Au₃Ag₁₂Cu in P4/mmm, #123, substitutional Pb impurity at the Ag site (site 1 of 5), 1 in every 24 substituted by GAM -> substitution energy 0.33 eV
Y2Pd2In in P4/mbm, (100) surface, 7.7 Å film by PET-OMAD-S (machine-learned potential) -> surface energy 1.29 J/m²